Computed values

orthorhombic Ba₄Zn₃CdSn₄ (space group No. 44) / HSE06 / average volume per atom 32.7 Å³ per atom
trigonal MgPb₇SSe₇ (space group No. 156) / GGA-PBEsol / average volume per atom 33.4 Å³ per atom
tetragonal Cu₂ZnTiS₄ (space group No. 121) / N12 / electron band mass 1.18 m_e
chalcopyrite-type zinc tin antimonide, -3% uniaxial strain along [110] / r²SCAN (remark: without LO-TO splitting) / top zone-centre optical mode 206 1/cm
trigonal LiLaTe₂ (space group No. 156) / GGA-PBEsol / incompressibility 27 GPa
tetragonal Ag₄NiAu (space group No. 123) / PBEsol+DMFT / maximum dynamically screened moment of a d shell in the paramagnetic state 0.425 μB / largest instantaneous d-shell magnetic moment 0.998 μB / quasiparticle mass renormalization 1.897
tetragonal AcSBr (space group No. 129), -2.4% uniaxial strain along [001] / vdW-DF2 / total energy per atom referenced to zero strain 4.527 meV per atom / σ_uniaxial (tensile > 0) -1.710 GPa
CoPt2NiSi2 (space group R3m), -0.75% biaxial strain in the (0001) plane / SCAN+rVV10 / computed electronic band gap 0.00 eV